Simulation summary

RbK2Cu3P2 [R-3m, rhombohedral] (+1.5% axial strain in the [11-20] direction) was studied in r²SCAN+rVV10, where its volume equals 23.2 Å³ per atom.
Within DFT-HSE06, PdFe5B2 [Immm, orthorhombic] (NM calculation) is found to have a calculated band gap of 0.00 eV.